Co₂NiCu₃Sn₂ (space group Pm, #6), uniaxial [001] strain of +1%, laterally clamped by SOGGA11 -> total magnetic moment per atom 0.2 μB per atom